Computed values

PBEsol run on Na2ScSbS4 (P2/m) finished: heat of formation = -1.23 eV per atom
optB86b-vdW run on Nb3Mn5Co3Al (P3m1) (remark: doubtful: it includes the strain energy of another functional's geometry) finished: heat of formation = -0.25 eV per atom
PBEsol run on ZnInGeAs3 (Cm) finished: heat of formation = -0.13 eV per atom
PBEsol run on BaWO3 (Pm-3m) finished: heat of formation = -2.51 eV per atom
r2SCAN run on KAg2AsO4 (I222) finished: heat of formation = -1.17 eV per atom
r2SCAN run on IrNi3Si2 (P-6m2) finished: heat of formation = -0.43 eV per atom
PBEsol run on BaSn2Te3 (P-3m1), P3m1 ordering, 17% unlike pairs finished: heat of formation = -0.75 eV per atom
r²SCAN+D3(BJ) run on SrPbCl6 (R-3m) finished: heat of formation = -1.56 eV per atom
PBEsol run on ScBiO3 (P-3m1) finished: heat of formation = -2.30 eV per atom
vdW-DF2 run on BaSbO3 (C2/m) finished: heat of formation = -2.29 eV per atom
MACE-MPA-0 (machine-learned potential) run on Ti2Co3Al (Cmmm) finished: heat of formation = -0.50 eV per atom
r²SCAN+D4 run on Al4NP2As (Pmm2) (remark: doubtful: it includes the strain energy of another functional's geometry) finished: heat of formation = -0.77 eV per atom
GAM run on Co3CuAl3 (R3m) (remark: doubtful: it includes the strain energy of another functional's geometry) finished: heat of formation = -0.03 eV per atom
MS1 run on KScSe2 (P4/mbm) finished: heat of formation = -1.40 eV per atom
SCAN+rVV10 run on Zn2Ga2S2Se3 (P-3m1) finished: heat of formation = -0.67 eV per atom
HSE06 run on LiNbRuGe (F-43m) finished: heat of formation = -0.60 eV per atom